Calculated properties

hexagonal AlZr₆As₂ (P6̄2m) by PET-OMat-S (machine-learned potential) -> bulk modulus 113 GPa
tetragonal In₃Ni (P4₂/mnm) by DFT (r2SCAN) -> bulk modulus 69 GPa
monoclinic ZnHgSTe (Cm) by PET-MAD-S 1.6+D3(BJ) (machine-learned potential) -> bulk modulus 53 GPa
tetragonal Zn₈Hf (I4/mmm) by MACE-MPA-0 (machine-learned potential) -> bulk modulus 89 GPa
monoclinic GaHg₂AgSeS₃ (Cm) by DFT (r2SCAN) -> bulk modulus 58 GPa
SrGaAlS4 (P4/nbm) by PET-OMat-S (machine-learned potential) -> bulk modulus 34 GPa
trigonal In₂SrGe₂O₈ (P3̄) by MACE-MPA-0 (machine-learned potential) -> bulk modulus 71 GPa
rhombohedral Ga₃AlAu₃CuZr₄ (R3m) by MACE-MPA-0 (machine-learned potential) -> bulk modulus 105 GPa